Task: estimate the r²SCAN result for SrCu2P4 in I4/mmm.
Answer: ωp 2.63 eV, root mean square (RMS) electron velocity on the Fermi surface 4.39 ×10⁵ m/s, product of electrical resistivity ρ and carrier mean free path λ 34.3 ×10⁻¹⁶ Ω m², minimum unscreened plasma frequency 2.15 eV, ħω_p (max) 2.84 eV and ρλ along the most favorable axis 29.5 ×10⁻¹⁶ Ω m²

Q: What does r²SCAN give for SnZr4MgC2 in P-6m2, No. 187?
A: The ωp is 3.58 eV, the root mean square (RMS) electron velocity on the Fermi surface is 4.67 ×10⁵ m/s, the product of electrical resistivity ρ and carrier mean free path λ is 20.5 ×10⁻¹⁶ Ω m², the minimum unscreened plasma frequency is 1.62 eV, the ħω_p (max) is 4.23 eV and the ρλ along the most favorable axis is 15.0 ×10⁻¹⁶ Ω m².